Calculated properties

Task: estimate the rVV10 result for orthorhombic H₅NCl₂ [#44] (remark: without LO-TO splitting).
Answer: highest zone-center phonon 3171 cm⁻¹

Task: estimate the DFT (PBEsol) result for orthorhombic InCuAg₂ [#47] (remark: without LO-TO splitting).
Answer: highest zone-center phonon 176 cm⁻¹

Q: What does HSE06 hybrid DFT give for cubic ordered NbW₀.₅Mo₀.₅ [#225]?
A: The volume is 16.5 Å³ per atom.

Task: estimate the vdW-DF2 result for trigonal Ag₂PbSe₂ [#164].
Answer: electron effective mass 0.14 electron masses

Task: estimate the PET-MAD-S 1.6 (machine-learned potential) result for In4BAs4Sb [R3m].
Answer: volume 26.4 Å³ per atom

Q: What does MACE-MPA-0 (machine-learned potential) give for orthorhombic Al₄CuNiIr₂ [#65]?
A: The lowest optical phonon at the zone centre (negative if imaginary) is 87.85 cm⁻¹.

Q: What does r2SCAN meta-GGA give for orthorhombic TaTi₂C₃ [#71]?
A: The density is 8.257 g/cm³, the mean distance to the nearest neighbour is 2.177 Å, the lattice constant a is 3.097 Å, the lattice constant b is 4.376 Å, the lattice constant c is 9.280 Å and the mean distance from the Ta site to its 6 nearest neighbours is 2.195 Å.

Q: What does HSE06 hybrid DFT give for trigonal AlAgCo₂ [#156] ([11̄00] axis strained uniaxially by +2%)?
A: The volume is 14.5 Å³ per atom.